formula  symmetry  measured  method  result
Ba₂Sr₂CuAsS₃  P6₃/mmc, no. 194  -  r²SCAN  density 4.50 g/cm³; energy above competing phases 20 meV/atom; cohesive energy 4.51 eV/atom
gallium(II) selenide (GaSe)  C2/m, no. 12  GaSe (hexagonal): density = 5.03 g/cm³ (300 K)  r2SCAN+rVV10  density 5.00 g/cm³; energy above competing phases 17 meV/atom; cohesive energy 3.53 eV/atom
Li₂PbS₂  P3̄m1, no. 164  -  r²SCAN  density 4.68 g/cm³; energy above competing phases 27 meV/atom; cohesive energy 3.51 eV/atom
Zr2W3Re  P63/mmc  -  r²SCAN  density 13.96 g/cm³; energy above competing phases 22 meV/atom; cohesive energy 7.35 eV/atom; states at Fermi level 0.53 per eV per atom
CsRbPdGe2  P-1  -  GGA-PBEsol  density 5.02 g/cm³; energy above competing phases 120 meV/atom; states at Fermi level 0.50 per eV per atom
Mn₆Ga₂Al₅Sn  P4/nmm, no. 129  -  r²SCAN  density 5.59 g/cm³; energy above competing phases 35 meV/atom; cohesive energy 3.54 eV/atom; states at Fermi level 0.39 per eV per atom
Ba₇Bi₂O₁₂  R32, no. 155  -  r2SCAN+rVV10  density 6.66 g/cm³; energy above competing phases -32 meV/atom; cohesive energy 5.04 eV/atom
NiGaAl  F4̄3m, no. 216  -  r²SCAN  density 5.81 g/cm³; energy above competing phases 82 meV/atom; cohesive energy 4.09 eV/atom; states at Fermi level 0.40 per eV per atom